## HfTaPt10 (C2/m), (001) biaxial strain, ε = -3%
CHGNet 0.3.0 (machine-learned potential) results
volume: 15.9 Å³ per atom

## GeSi5 (I-4m2)
PET-OMat-S (machine-learned potential) results
volume: 20.9 Å³ per atom

## Ti2SnN (P6_3/mmc)
MACE-MPA-0 (machine-learned potential) results
volume: 14.5 Å³ per atom

## CdHgTe2 (P-4m2)
PET-OMat-S (machine-learned potential) results
volume: 36.7 Å³ per atom

## BaPdAgGa (R3m)
PET-OMat-S (machine-learned potential) results
volume: 25.9 Å³ per atom

## HfNi2Si2 (I4/mmm)
HSEsol results
volume: 13.1 Å³ per atom

## Zr3ScAg4 (I4mm)
HSE06 results
volume: 20.1 Å³ per atom

## Ta2WCu (Fm-3m)
mBEEF results
volume: 15.6 Å³ per atom

## LiAgO2 (C2/m)
HSE06 results
volume: 10.9 Å³ per atom

## Ba2FeAgO6 (Fm-3m)
r2SCAN results
remark: not the ground state
volume: 13.1 Å³ per atom

## MoRhCu4 (F-43m)
HISS results
volume: 12.3 Å³ per atom

## Y4ZnAl (P4/mmm)
r2SCAN results
volume: 26.9 Å³ per atom

## Cd3HgSb4As4 (R3m)
AM05 results
volume: 24.6 Å³ per atom

## Ba2SrSb2 (P-3m1)
LDA results
volume: 39.8 Å³ per atom

## Ta2W4Mo (R-3m)
r2SCAN results
volume: 16.4 Å³ per atom

## ZrTi2Al4 (I4/mmm)
PET-OMAD-S (machine-learned potential) results
volume: 16.9 Å³ per atom